{"formula": "Ag2HgS3SiTe", "sg": "Cm", "xc": "an optimally tuned hybrid with spin-orbit coupling", "calculated band gap Eg [eV]": 1.38}